Calculated properties

| formula | symmetry | method | result |
|---|---|---|---|
| Rb$_3$AcPu$_2$O$_9$ | P$\bar{3}$m1 | DFT (r2SCAN) | m$_n$* parallel to the (001) plane 10 m₀ |
| Cs$_2$K$_2$HgBi$_2$ | R$\bar{3}$m | r2SCAN+rVV10 | m$_n$* parallel to the (001) plane 0.27 m₀; effective mass of electrons along the crystallographic c axis 0.28 m₀ |
| UP2O7 | P1 | r2SCAN+U | m$_e$* at 38° from the (010) plane normal 35 m₀; effective mass of electrons at an angle of 51° to the crystallographic c axis 46 m₀ |
| Cs$_2$YbCl$_4$ | I4/mmm | r2SCAN+rVV10 | m$_n$* parallel to the (001) plane 0.42 m₀; effective mass of electrons along the crystallographic c axis 0.47 m₀ |
| Na$_2$AgAlP$_2$ | Ibam | DFT (r2SCAN) | effective mass of electrons along the crystallographic c axis 0.17 m₀; m$_e$*[010] 0.20 m₀; electron effective mass along a 0.26 m₀ |
| Rb$_4$Cd$_2$PbSn | Amm2 | DFT (r2SCAN) | electron effective mass along a 0.36 m₀; m$_e$*[010] 0.55 m₀; effective mass of electrons along the crystallographic c axis 1.3 m₀ |
| K$_2$Sm$_2$PaSe$_6$ | C2/m | r2SCAN+rVV10 | m$_e$* at 3° from the (100) plane normal 1.3 m₀; m$_e$*[010] 1.4 m₀; effective mass of electrons at an angle of 3° to the crystallographic c axis 1.6 m₀ |
| MgCrPuO6 | P2_1/c | DFT (r2SCAN) | electron effective mass along [10$\bar{1}$] 6.8 m₀; m$_e$* at 27° from the (100) plane normal 18 m₀; m$_e$*[010] 25 m₀ |
| ReClF$_3$ | P$\bar{1}$ | r2SCAN+rVV10 | effective mass of electrons along the crystallographic c axis 2.4 m₀ |
| WTe$_3$O$_{12}$ | P$\bar{1}$ | DFT (r2SCAN) | electron effective mass along a direction 20° from [011] 0.61 m₀; electron effective mass along a direction 13° from [1$\bar{1}$1] 0.79 m₀; electron effective mass along a direction 21° from [11$\bar{1}$] 1.1 m₀ |
| Ca$_3$ZnO$_4$ | Pmn2$_1$ | DFT (r2SCAN) | electron effective mass along a 0.39 m₀; m$_e$*[010] 0.41 m₀; effective mass of electrons along the crystallographic c axis 0.50 m₀ |
| Ba$_2$CdSbP | P2$_1$/m | r2SCAN+rVV10 | m$_e$* at 13° from the (100) plane normal 0.53 m₀; m$_e$*[010] 0.55 m₀; effective mass of electrons at an angle of 13° to the crystallographic c axis 0.89 m₀ |
| MgBeO$_2$ | Pna2$_1$ | DFT (r2SCAN) | m$_e$*[010] 0.43 m₀; electron effective mass along a 0.44 m₀; effective mass of electrons along the crystallographic c axis 0.46 m₀ |
| Sr$_3$(Se$_2$O$_5$)(SeO$_3$)Cl$_2$ | Pnma | DFT (r2SCAN) | m$_e$*[010] 2.9 m₀; electron effective mass along a 5.7 m₀ |
| BiCdBr | Cm | r2SCAN+rVV10 | m$_e$*[010] 0.15 m₀; m$_e$* at 7° from the (100) plane normal 0.22 m₀; effective mass of electrons at an angle of 7° to the crystallographic c axis 0.35 m₀ |
| RbMnZnH$_6$ | P$\bar{6}$m2 | DFT (r2SCAN) | m$_n$* parallel to the (001) plane 1.3 m₀ |
| C$_6$H$_8$Li$_2$O$_{10}$S$_2$ | P$\bar{1}$ | r2SCAN+rVV10 | electron effective mass along a direction 17° from [100] 15 m₀; m$_e$* at 18° from the (010) plane normal 34 m₀ |
| Rb$_5$IO$_6$ | C2/m | DFT (r2SCAN) | electron effective mass at 8° from the normal to the ab plane 0.43 m₀; electron effective mass along a direction 8° from [100] 0.49 m₀; m$_e$*[010] 0.52 m₀ |
| LiSr2Be(B2O5)(BO3) | P21/c | DFT (r2SCAN) | electron effective mass along a direction 5° from [101] 0.52 m₀; m$_e$*[010] 0.57 m₀; electron effective mass along a direction 18° from [10$\bar{1}$] 0.64 m₀ |
| Na$_2$Ag$_2$NpSe$_4$ | C2/m | DFT (r2SCAN) | m$_e$*[010] 4.2 m₀; m$_e$* at 15° from the (100) plane normal 5.9 m₀; effective mass of electrons at an angle of 15° to the crystallographic c axis 11 m₀ |
| Ba$_2$MgF$_6$ | P2$_1$/c | DFT (r2SCAN) | electron effective mass along a direction 5° from [100] 0.52 m₀; m$_e$*[010] 0.55 m₀; electron effective mass at 5° from the normal to the ab plane 0.56 m₀ |
| Cs2VSeS2 | C2/m | r2SCAN+rVV10 | electron effective mass at 17° from the normal to the ab plane 2.0 m₀; electron effective mass along a direction 17° from [100] 4.5 m₀; m$_e$*[010] 12 m₀ |
| Mg$_2$V$_3$O$_8$ | P6$_3$mc | r2SCAN+U | m$_n$* parallel to the (001) plane 2.8 m₀ |
| SrAu$_2$F$_8$ | Pnnm | DFT (r2SCAN) | effective mass of electrons along the crystallographic c axis 2.4 m₀; electron effective mass along a 18 m₀ |